DFT results

In<sub>2</sub>AlN<sub>3</sub> (space group P-3m1), -0.8% biaxial strain in the (0001) plane
functional: r2SCAN
elastic strain energy: 2.384 meV atom⁻¹
mean in-plane stress (negative in compression): -4.003 GPa

Ag<sub>2</sub>TeF<sub>6</sub> (space group R-3)
functional: HSE06+D3(BJ)
E<sub>f</sub>: -1.52 eV per atom

Mg<sub>2</sub>HfO<sub>4</sub> (space group C2/m), -1.5% biaxial strain in the (100) plane
functional: r²SCAN50
theoretical band gap: 8.86 eV

HfZr2Rh6Ga3 (space group Immm), at 5 GPa
functional: PBEsol
remark: without LO-TO splitting
top zone-centre optical mode: 236 cm^-1

NiCu<sub>3</sub>Mg<sub>2</sub> (space group P-3m1), on the lattice of NiCu3Al2
functional: r2SCAN
average nearest-neighbor distance ⟨d<sub>NN</sub>⟩: 2.516 angstrom
average distance from the Mg site to its 12 nearest neighbors: 2.633 angstrom

ordered MoS<sub>1.75</sub>Te<sub>0.25</sub> (space group R3m)
functional: HSE06
atomic volume: 18.9 Å3/atom

BaFe<sub>2</sub>Sb<sub>2</sub> (space group I4/mmm)
functional: HSE06
remark: not the ground state; doubtful: it includes the strain energy of another functional's geometry
E<sub>f</sub>: -0.31 eV per atom

InAlN2 (space group R3m), +3% biaxial strain in the (10-10) plane
functional: B3PW91
theoretical band gap: 1.89 eV
measured: Al0.5In0.5N (alloy, wurtzite, P63mc): optical gap = 2.56 eV (film, sputtered on sapphire, degenerate n-type 10^20-10^21 cm-3, Burstein-Moss shifted)

TiRu<sub>2</sub>RhAl<sub>2</sub> (space group Cmmm), -1.2% uniaxial strain along [010]
functional: r2SCAN
N(E) within ~0.2 eV of E<sub>F</sub>: 0.355 states/eV per atom
elastic strain energy: 1.875 meV atom⁻¹
tension-positive uniaxial stress: -3.541 GPa

In<sub>2</sub>TeS<sub>4</sub> (space group C2/m)
functional: HSE06+D3
theoretical band gap: 1.73 eV

Y<sub>3</sub>InN (space group Pm-3m)
functional: r2SCAN
E<sub>f</sub>: -1.20 eV per atom

ordered Mg<sub>2.5</sub>Cd<sub>0.5</sub>Zn<sub>2</sub>Sn (space group I4/mmm)
functional: HSE06
N(E) within ~0.4 eV of E<sub>F</sub>: 0.306 states/eV per atom

LiBa<sub>2</sub>AgBr<sub>6</sub> (space group R3)
functional: r2SCAN
lowest Γ-point phonon frequency excluding acoustic modes (imaginary reported as negative): 46.25 cm^-1
mean electronic dielectric constant ε<sub>∞</sub>: 3.368
n<sub>avg</sub> (long-wavelength limit, mean over directions): 1.835
birefringence (n<sub>e</sub> − n<sub>o</sub>): -0.028

Ti<sub>2</sub>PtAuIn<sub>2</sub> (space group P-6m2)
functional: PBEsol
remark: without LO-TO splitting
top zone-centre optical mode: 226 cm^-1

TaHfMo<sub>2</sub>P<sub>4</sub> (space group Amm2), on the lattice of TaNbMo2P4
functional: r2SCAN
electron-phonon coupling constant λ: 0.179
electron mean free path λ (300 K): 11.43 nm

diiron silicide (space group P-3m1), +1% biaxial strain in the (0001) plane
functional: HSE06
remark: doubtful: the cells may be in different spin or electronic states, so their differences needn't come from the stated change
N(E) within ~0.2 eV of E<sub>F</sub>: 0.355 states/eV per atom
spin polarization near the Fermi level: -43.08 %
maximum local spin moment: 3.059 μB
elastic strain energy: -4.366 meV atom⁻¹
mean in-plane stress (negative in compression): 1.542 GPa

VGa (space group Cmcm)
functional: r²SCAN+SOC
N(E) within ~0.2 eV of E<sub>F</sub>: 0.472 states/eV per atom
average Fermi velocity: 2.960 10⁵ m/s

CsNaSeF6 (space group P312), under biaxial strain of +1% in the (0001) plane
functional: HSE06
theoretical smallest direct gap: 5.837 eV

AlGaTe3 (space group Cc)
functional: PBEsol
electron band mass: 0.28 m₀

PbCdBr<sub>2</sub>I<sub>2</sub> (space group C2/m), +3.38% shear strain between [010] and [001]
functional: evGW0@r²SCAN
theoretical band gap: 4.16 eV

TaMo<sub>3</sub>S<sub>4</sub>Se<sub>4</sub> (space group P3m1)
functional: LDA
N(E) within ~0.4 eV of E<sub>F</sub>: 0.224 states/eV per atom

Al<sub>3</sub>NPSb (space group P3m1)
functional: PBEsol
atomic volume: 18.8 Å3/atom

YNi<sub>2</sub>Al (space group P4/mmm)
functional: PBEsol
remark: without LO-TO splitting
top zone-centre optical mode: 292 cm^-1

PtIr<sub>2</sub>Cu<sub>3</sub> (space group P-6m2)
functional: PBEsol
remark: without LO-TO splitting
top zone-centre optical mode: 242 cm^-1